[r²SCAN] AlTiN2 in No. 141, titanium-site rhenium (Re_Ti), ordered alloy: net Bader charge of rhenium = 1.33 e, local magnetic moment on Re = 0 μ_B, relaxation volume = 0.5 Å3, shortest rhenium-nitrogen distance = 2.12 angstrom
[r²SCAN] niobium carbide (NbC) in No. 225, rhenium hopping between interstitial positions: Bader atomic charge of rhenium in the transition-state configuration = 0.50 e, local magnetic moment on Re in the transition state = 0 μ_B, V_rel (saddle point) = 24.8 Å3, shortest Re–C separation in the transition-state geometry = 1.94 angstrom, shortest Re–Nb separation in the transition-state geometry = 2.18 angstrom
[r²SCAN+rVV10] 1T-TiS2 monolayer, free-standing, with one top-side S point vacancy and one Re atom, at the site where it settles coming from above: QB(Re) = 0.07 e, site-projected moment of Re (Hirshfeld scheme) = 0.68 μ_B, total spin moment M_tot = 1 μ_B, r_min(Re–S) = 2.31 angstrom, r_min(Re–Ti) = 2.40 angstrom